Crystal, System, Functional, Distance from the strontium centre to a ligand fluorine atom [Å], F–Sr–F interatomic angle [deg]
gaseous SrF2, name: strontium difluoride, ωB97X-D3(BJ), 2.142, 134